We ran r2SCAN meta-GGA on BaCuTe2S4 (space group I-42m) and found that its Cu–S nearest-neighbor distance is 2.32 Å, its Te–S nearest-neighbor distance is 2.66 Å and its Ba–S nearest-neighbor distance is 3.26 Å.
We ran r2SCAN meta-GGA on Al1 Mg3 Sr2 Zn4 (space group P$\bar{4}$m2) and found that its Mg–Zn nearest-neighbor distance is 2.69 Å, its Zn–Al nearest-neighbor distance is 2.69 Å and its Sr–Zn nearest-neighbor distance is 3.49 Å.
When Ga1 Ge1 Pd2 Sr1 (space group P4/nmm) is calculated with r2SCAN meta-GGA, the Pd–Ge nearest-neighbor distance is 2.53 Å, the Pd–Ga nearest-neighbor distance is 2.57 Å and the Sr–Pd nearest-neighbor distance is 3.34 Å.
We ran r2SCAN+rVV10 on Cu1 Np1 Te3 Tl1 (space group Cmcm) and found that its Cu–Te nearest-neighbor distance is 2.61 Å, its Np–Te nearest-neighbor distance is 3.02 Å and its Tl–Te nearest-neighbor distance is 3.45 Å.
When Ag1 Hg1 Sr2 (space group Amm2) is calculated with r2SCAN meta-GGA, the Ag–Hg nearest-neighbor distance is 2.99 Å, the Sr–Ag nearest-neighbor distance is 3.39 Å and the Sr–Hg nearest-neighbor distance is 3.39 Å.
We ran r2SCAN meta-GGA on As2 Ni1 U1 (space group P4/nmm) and found that its Ni–As nearest-neighbor distance is 2.40 Å, its closest As–As contact distance is 2.80 Å and its U–As nearest-neighbor distance is 2.98 Å.
When Al2 Ba3 Sn4 (space group C2/m) is calculated with r2SCAN meta-GGA, the Al–Sn nearest-neighbor distance is 2.77 Å and the Ba–Sn nearest-neighbor distance is 3.45 Å.
We ran r2SCAN meta-GGA on YAg2IO6 (space group R-3) and found that its I–O nearest-neighbor distance is 1.88 Å, its Y–O nearest-neighbor distance is 2.26 Å and its Ag–O nearest-neighbor distance is 2.35 Å.
When Zr2Ir (space group Pnma) is calculated with r2SCAN meta-GGA, the Zr–Ir nearest-neighbor distance is 2.65 Å.
When Ni1 Pt2 (space group I4/mmm) is calculated with r2SCAN meta-GGA, the Ni–Pt nearest-neighbor distance is 2.60 Å.
We ran r2SCAN meta-GGA on ordered ZnIn$_{0.5}$Ga$_{1.5}$ (space group C2/m) and found that its closest Zn–Zn contact distance is 2.47 Å, its Zn–Ga nearest-neighbor distance is 2.56 Å and its In–Ga nearest-neighbor distance is 2.72 Å.
When B1 Ir1 Rh1 (space group P2$_1$/m) is calculated with r2SCAN meta-GGA, the Rh–B nearest-neighbor distance is 2.10 Å and the Ir–B nearest-neighbor distance is 2.12 Å.